Simulation summary

| crystal | space group | system | functional | result | expt. |
|---|---|---|---|---|---|
| SnZnSeTe | Pm | - | DFT (r2SCAN) | atomic volume 30.5 Å³/atom | - |
| ordered Ba3Si0.5Ge0.5O5 | I-42m | - | DFT-PBEsol | theoretical minimum direct band gap 3.126 eV | - |
| Ti3Nb2C2N3 | R3m | - | MACE-MPA-0 (machine-learned potential) | minimum optical phonon frequency ω_min at the Γ point (imaginary modes negative) 77.37 cm⁻¹ | - |
| LaYAl2O6 | I-42m | +1.6% axial strain in the [100] direction | DFT (r2SCAN) | theoretical electronic band gap 4.25 eV | - |
| beta-Mg3As2 | P-3m1 | +2% biaxial strain in (10-10), no Poisson relaxation | DFT-PBE | electron effective mass 0.08 m0 | - |
| ordered CsCl0.6Br0.4 | Immm | - | PET-OMat-S (machine-learned potential) | atomic volume 46.8 Å³/atom | - |
| Tl2LiBiCl6 | P4/mmm | lattice parameters set to Cs2LiBiCl6 values | DFT-PBE | minimum optical phonon frequency ω_min at the Γ point (imaginary modes negative) -70.49 cm⁻¹ | - |
| Sc2Ni2N3Br3 | P-6m2 | - | PET-OMat-S (machine-learned potential) | minimum optical phonon frequency ω_min at the Γ point (imaginary modes negative) -193.3 cm⁻¹ | - |
| Cd2PbSSe2 | I-4m2 | lattice parameters set to Cd2HgSSe2 values | DFT (LDA) | electron effective mass 0.25 m0 | - |
| ordered Sn0.25Ge0.25Si0.5O2 | P2/m | +1% axial strain in the [010] direction | SevenNet-0 (machine-learned potential) | E(ε) − E(0) 1.112 meV atom⁻¹; uniaxial stress σ (positive in tension) 3.687 GPa | - |
| hcp Cd | - | under 8 GPa pressure | DFT-PBEsol | lattice constant a 2.896 Å; c-axis lattice parameter 5.217 Å; ρ 9.850 g cm⁻³; mean nearest-neighbor separation 2.896 Å; d_min(Cd–first shell) 2.896 Å; maximum distance from Cd to its first-shell neighbors 3.099 Å | Cd (distorted hcp, P63/mmc) at ambient pressure: a = 2.979, c = 5.618 Å (299 K); Cd (hexagonal, P63/mmc) at ambient pressure: density = 8.65 g/cm³ (298 K) |
| LiNbO2 | P63/mmc | -1.2% uniaxial strain along [0001] | DFT-PBEsol | mean transverse strain ε_trans 0.099 % | - |
| PtNiSi3 | P3m1 | - | DFT-PBEsol | formation enthalpy -0.34 eV/atom | - |
| InVC2 | P63mc | - | SCAN | theoretical minimum direct band gap 0.781 eV | - |
| CaBi2SnO6 | R-3 | (0001) plane strained biaxially by -0.75% | SCAN | electron effective mass 0.54 m0 | - |
| S | P3121 | - | DFT-PBE | ρ 1.546 g cm⁻³; mean nearest-neighbor separation 2.078 Å; lattice constant a 5.196 Å; c-axis lattice parameter 4.418 Å; ⟨d_NN⟩ (S site, 2-fold coordination) 2.078 Å | S (rhombic α, Fddd): density = 2.07 g/cm³ (293 K) |